- gas-phase EI fragmentation (CF₃)₂CHOH + e⁻ → [CF₃CH(O)CF₃]⁺ (rearrangement ion) + H + 2e⁻, parent molecule: hexafluoroisopropanol: B2GP-PLYP-D3(BJ)//ωB97X-D3(BJ) (remark: this method's mean absolute error is over its lab check's limit) thermodynamic threshold (T = 0 K) 12.74 eV
- dissociative electron attachment to gas-phase C₂F₅CN yielding CF₃CFCN⁻ + F, parent molecule: pentafluoropropionitrile: PBE0-D3(BJ)//ωB97X-D3(BJ) (remark: not checked against measurements) thermodynamic threshold (T = 0 K) 1.80 eV
- gas-phase ion-pair formation e⁻ + Si(NH2)(OMe)2 → Si(OMe)2⁺ + NH2⁻ + e⁻: PBE0-D3(BJ)//ωB97X-D3(BJ) (remark: not checked against measurements) thermodynamic threshold (T = 0 K) 10.41 eV
- gas-phase dissociative ionization e⁻ + Si(NMe2)(OH) → Si(NMe2)⁺ + OH + 2 e⁻: B2GP-PLYP-D3(BJ)//ωB97X-D3(BJ) (remark: not checked against measurements) thermodynamic threshold (T = 0 K) 11.44 eV
- gas-phase dissociative ionization e⁻ + PMe2(NHMe) → PMe2 + NHMe⁺ (rearranged) + 2 e⁻: CCSD(T)//ωB97X-D3(BJ) (remark: not checked against measurements) thermodynamic threshold (T = 0 K) 9.17 eV
- gas-phase DEA reaction Nb(SiH₃)F₄ + e⁻ → Nb(SiH₃)F₃ + F⁻: ωB97M-V//ωB97X-D3(BJ) (remark: not checked against measurements) thermodynamic threshold (T = 0 K) 1.85 eV
- gas-phase electron-impact dissociative ionization e + W(CO)₄(PF₃) → W(CO)₃(PF₃)⁺ + CO + 2e: ωB97M-V//ωB97X-D3(BJ) (remark: not checked against measurements; far from the other functionals) thermodynamic threshold (T = 0 K) 9.76 eV
- the gas-phase ion-pair formation e⁻ + GaCl2(AsH3) → GaCl(AsH3)⁺ + Cl⁻ + e⁻: B2GP-PLYP-D3(BJ)//ωB97X-D3(BJ) (remark: not checked against measurements) thermodynamic threshold (T = 0 K) 7.06 eV
- gas-phase ion-pair formation e⁻ + SiH2(tBu) → SiH2⁻ + tBu⁺ + e⁻: CCSD(T)//ωB97X-D3(BJ) (remark: not checked against measurements) thermodynamic threshold (T = 0 K) 8.10 eV
- gas-phase dissociative electron attachment e⁻ + AlH(NEtMe) → AlH + NEtMe⁻: B2GP-PLYP-D3(BJ)//ωB97X-D3(BJ) (remark: not checked against measurements) thermodynamic threshold (T = 0 K) 1.94 eV
- gas-phase dissociative electron attachment e⁻ + i-C3F7CN → CF3CFCN + CF3⁻, parent molecule: heptafluoroisobutyronitrile: PBE0-D3(BJ)//ωB97X-D3(BJ) (remark: not checked against measurements) thermodynamic threshold (T = 0 K) 1.62 eV
- dissociative electron ionisation of isolated Mo(CO)₅(PF₃) (products: Mo(CO)₅, PF₃⁺, 2 e⁻): ωB97M-V//ωB97X-D3(BJ) (remark: not checked against measurements) thermodynamic threshold (T = 0 K) 12.99 eV